Calculations on InAg6Ge (#69) with r²SCAN yield a mean atomic volume of 18.0 A^3/atom.

With GGA-PBEsol, we obtain for GeSiCSn (I212121) (+2% uniaxial strain along [010]) a mean atomic volume of 17.9 A^3/atom.